Simulation summary

low-density amorphous InGaZnO₄ (4.75 g/cm³), In atom (neighbours O at 2.07, 2.08, 2.10, 2.17 and 2.24 Å; nearest metal Ga at 2.92 Å; 2.35 Å from the defect) at an O vacancy (charge +1; the missing O was bonded to 3 In; nearest metals In at 2.0 Å, In at 2.2 Å, In at 2.3 Å, Ga at 3.3 Å and Ga at 3.7 Å) by r²SCAN (remark: not checked against measurements; a learned potential made the glass; this method's Ga and In couplings were 30 to 70% too small in two measured radicals; the isotropic part lacks core polarization; this form is never the stable one in HSE06) -> ¹¹⁵In isotropic hyperfine coupling constant 287 MHz, smallest-magnitude principal value of the ¹¹⁵In hyperfine tensor 278 MHz, principal hyperfine parameter A_ii of ¹¹⁵In (second largest in magnitude) 280 MHz, principal ¹¹⁵In hyperfine coupling constant of greatest magnitude 303 MHz